First-principles data

1. underdense amorphous InGaZnO4 of density 4.75 g/cm³, O atom (neighbours Ga at 1.84 Å (which has 4 O), Zn at 1.94 Å (4 O), In at 2.12 Å (5 O)), defect-free, quenched sample 8, 1 eV broadening, energy scale calibrated to ZnO's measured peak: r2SCAN with half a core hole (remark: not checked against measurements; a learned potential made the glass) cross section at the 1st of 2 maxima in the O K-edge NEXAFS spectrum 0.70 Mb, X-ray absorption cross-section σ at the 2nd of 2 O K-edge peaks 1.15 Mb
2. BN (F-43m), S on N's site next to Si on B's site, in its lowest form at each charge: DD-r2SCAN (remark: not checked against measurements) relaxation volume ΔV_rel of the 0 charge state 19.0 Å^3, min. slope of formation energy vs. (001) biaxial tensile strain across orientational variants of the defect, charge 0 -847 meV/%, (dE_f/dε_∥)_max over orientations, (001) biaxial strain, tension positive, q = 0 -595 meV/%, strain derivative of the defect formation energy for uniaxial stress along [110] (tensile strain positive), charge state 0, minimum over defect orientations -516 meV/%, strain sensitivity of the defect formation energy under [110] uniaxial tensile stress, signed maximum over orientations (q = 0) -242 meV/%
3. monoclinic HfO2(-111) hydroxylated to 2.3 bridged and 2.3 terminal OH groups/nm², surface Hf atom (bonded to 6 O, and to Cl of the adsorbate; 1.8 Å below the adsorbate-free surface's top heavy atom) beside the adsorbed product of the step O-H* + VOCl3 → O-VOCl2* + HCl, coverage 0.76 per nm²: r2SCAN ΔSCF on r2SCAN+rVV10 geometries (remark: its lab check passed, but had no case like this; the product may have lower forms; less sure for a transition metal in a compound) Hf 4f7/2 core-level shift with respect to the substrate line 0.09 eV, initial-state component of the Hf 4f7/2 binding energy shift with respect to the substrate line 0.06 eV, final-state contribution to the Hf 4f7/2 core-level shift relative to the substrate peak 0.03 eV
4. wurtzite Al0.75Sc0.25N with Ca on 8.33% of the cation sites and Hf on 8.33% of the cation sites, stress-free, one quasi-random Al28Sc12Hf4Ca4N48 cell, lowest unconstrained path found for polarization reversal in 48 formula units: r2SCAN+rVV10 (remark: not checked against measurements) ferroelectric switching barrier 53.4 meV per formula unit